Calculated properties

compound, space group, theory, remark, result
YScAg2Ge2, P3m1, SevenNet-l3i5 (machine-learned potential), -, shear modulus (VRH average) 34.80 GPa; Young's modulus E in the Hill approximation 92.02 GPa; second-order elastic constant C11 149.6 GPa; second-order elastic constant C12 82.48 GPa; second-order elastic constant C13 59.57 GPa; second-order elastic constant C33 100.3 GPa
Ag3SbO4, R3c, MACE-MPA-0 (machine-learned potential), doubtful, shear modulus (VRH average) 8.48 GPa; Young's modulus E in the Hill approximation 24.48 GPa; second-order elastic constant C11 83.32 GPa; second-order elastic constant C12 65.72 GPa; second-order elastic constant C13 68.70 GPa; second-order elastic constant C33 79.43 GPa
LiZr3, Cmcm, PET-MAD-S 1.6 (machine-learned potential), -, shear modulus (VRH average) 25.07 GPa; Young's modulus E in the Hill approximation 65.98 GPa; Voigt-Reuss-Hill Poisson ratio ν_VRH 0.316; polycrystalline longitudinal sound velocity 4.204 km s⁻¹; polycrystalline shear wave velocity 2.180 km s⁻¹; Debye temperature from elastic constants 258.9 K
Ca4Ru, Pm-3m, PET-OMat-S (machine-learned potential), -, shear modulus (VRH average) 13.76 GPa; Young's modulus E in the Hill approximation 35.44 GPa; second-order elastic constant C11 57.03 GPa; second-order elastic constant C12 13.30 GPa; second-order elastic constant C44 9.99 GPa; Voigt-Reuss-Hill Poisson ratio ν_VRH 0.288